Calculations on one N atom captured by the Al monovacancy in NiAl in Pm-3m (N next to 2 Ni and 3 Al, one Ni atom moved from its own site to a site of Al) with r2SCAN meta-GGA yield a shortest N-Ni interatomic distance of 1.89 angstrom, a shortest N-Al interatomic distance of 1.92 angstrom and a N–vacancy distance (vacancy on the nearest ideal Ni site) of 1.25 angstrom.